Simulation summary

formula & system & functional & remark & result \\
\hline
gas-phase silylation Rh(cod)Cp + SiH4 → Rh(SiH3)(cod) + CpH & cod: 1,5-cyclooctadiene & ωB97X-D3(BJ) & - & TS entropy at 298 K and 1 bar relative to separated reactants (singlet pathway, step 2 of 2) -139.0 J/(mol K); ΔZPE‡ relative to separated reactants (singlet path, step 2 of 2) 0.7 kJ mol⁻¹ \\
exchange reaction TiI₄(g) + BCl₃(g) → TiClI₃(g) + BCl₂I(g) & - & ωB97X-D3(BJ) & - & TS entropy at 298 K and 1 bar relative to separated reactants (singlet pathway, step 2 of 2) -154.7 J/(mol K); ΔZPE‡ relative to separated reactants (singlet path, step 2 of 2) -0.7 kJ mol⁻¹ \\
gas-phase ligand exchange Ni(CH2CHCH2)Cp + AlI3 → NiCpI + Al(CH2CHCH2)I2 & - & ωB97X-D3(BJ) & spin-contaminated & TS entropy at 298 K and 1 bar relative to separated reactants (singlet pathway, step 1 of 2) -190.2 J/(mol K); ΔZPE‡ relative to separated reactants (singlet path, step 1 of 2) 1.9 kJ mol⁻¹ \\
exchange reaction MoF₆(g) + AlCl₃(g) → MoClF₅(g) + AlCl₂F(g) & - & ωB97X-D3(BJ) (ωB97X-V for some structures) & - & TS entropy at 298 K and 1 bar relative to separated reactants (singlet pathway, step 1 of 2) -149.4 J/(mol K); ΔZPE‡ relative to separated reactants (singlet path, step 1 of 2) 3.9 kJ mol⁻¹ \\
vapor-phase ligand metathesis of Rh(CH$_2$CHCH$_2$)$_3$ with Al(CH$_3$)$_2$Cl giving Rh(CH$_2$CHCH$_2$)$_2$Cl and Al(CH$_2$CHCH$_2$)(CH$_3$)$_2$ & - & ωB97X-D3(BJ) & - & TS entropy at 298 K and 1 bar relative to separated reactants (singlet pathway, step 1 of 2) -203.4 J/(mol K); ΔZPE‡ relative to separated reactants (singlet path, step 1 of 2) 4.5 kJ mol⁻¹ \\
gas-phase proton-transfer reaction IrF$_6$ + HCl → IrClF$_5$ + HF & - & ωB97X-D3(BJ) & - & transition-state entropy at 298 K and 1 bar (relative to the separated reactants, quartet path, step 2 of 2) -97.0 J/(mol K); zero-point contribution to the transition-state enthalpy (relative to the separated reactants, quartet path, step 2 of 2) 6.5 kJ/mol \\
the gas-phase oxidative addition Co(CO)2(NO) + SiH2Cl2 → CoH(SiHCl2)(CO)2(NO) & - & ωB97X-D3(BJ) & spin-contaminated & transition-state entropy at 298 K and 1 bar (relative to the separated reactants, singlet path) -184.2 J/(mol K); zero-point contribution to the transition-state enthalpy (relative to the separated reactants, singlet path) 5.3 kJ/mol \\
oxidative addition reaction PtCl₂(CO) + SiH₄ → PtH(SiH₃)Cl₂(CO) in the gas phase & - & ωB97X-D3(BJ) & - & TS entropy at 298 K and 1 bar relative to separated reactants (singlet pathway, step 2 of 2) -142.5 J/(mol K); ΔZPE‡ relative to separated reactants (singlet path, step 2 of 2) 7.5 kJ mol⁻¹ \\
the gas-phase silylation SiH3N(CH3)2 + SiHCl3 → SiH3SiCl3 + HN(CH3)2 & - & ωB97X-D3(BJ) & - & TS entropy at 298 K and 1 bar relative to separated reactants (singlet pathway, step 1 of 2) -170.6 J/(mol K); ΔZPE‡ relative to separated reactants (singlet path, step 1 of 2) 14.6 kJ mol⁻¹ \\
gas-phase ligand exchange Pt(MeCp)(CH3)3 + AlCl3 → Pt(CH3)3Cl + Al(MeCp)Cl2 & - & ωB97X-D3(BJ) & - & TS entropy at 298 K and 1 bar relative to separated reactants (singlet pathway, step 1 of 2) -199.7 J/(mol K); ΔZPE‡ relative to separated reactants (singlet path, step 1 of 2) 4.6 kJ mol⁻¹ \\
the gas-phase oxidative addition Pt(CH3)2(CO) + H2 → PtH2(CH3)2(CO) & - & ωB97X-D3(BJ) & - & transition-state entropy at 298 K and 1 bar (relative to the separated reactants, triplet path, step 1 of 2) -79.0 J/(mol K); zero-point contribution to the transition-state enthalpy (relative to the separated reactants, triplet path, step 1 of 2) -1.4 kJ/mol \\
gas-phase silylation Rh(acac)(cod) + Si2H6 → Rh(SiH3)(cod) + SiH3OC(CH3)(CHC(CH3)(O)) & acac: acetylacetonate, cod: 1,5-cyclooctadiene & ωB97X-D3(BJ) & - & TS entropy at 298 K and 1 bar relative to separated reactants (singlet pathway, step 2 of 2) -182.7 J/(mol K); ΔZPE‡ relative to separated reactants (singlet path, step 2 of 2) 8.0 kJ mol⁻¹ \\